At the r²SCAN level, the recoil ejection of HfCl3 from the surface of HCl-modified a-HfO2 (5.0 HCl per nm² added to the bare surface) (kick along the outward normal to the entire HfCl3 group with the ligands it shares with neighbours, 3 Hf–O and 2 Cl–Hf surface bonds, Hf 2.27 Å beneath the top atom, cell area 1.19 nm², 0 K) (remark: a learned potential made the glass) shows a mean Bader charge on the bonded O neighbors before the kick of -1.31 e.